Simulation summary

As measured, BaO (Fm-3m) has a formation enthalpy of -133.5 kcal/mol (298 K). Calculations on rock-salt BaO with DFT (r2SCAN) yield an energy of formation of -2.77 eV per atom.

Calculations on rhombohedral NaInSe2(10-14) with a 3C-Ag(100) overlayer with r2SCAN+rVV10 (remark: this method failed a lab check: work of separation) yield a work of separation of 0.839 J/m².

With DFT (r2SCAN), we obtain for the Si(111)–Y3Ge5 interface an interface energy of -0.247 J/m².

With r2SCANh, we obtain for NiTeO4 (P21/c) a calculated least direct gap of 2.34 eV, a density of 6.38 g/cm³ and an energy above competing phases of -56 meV/atom.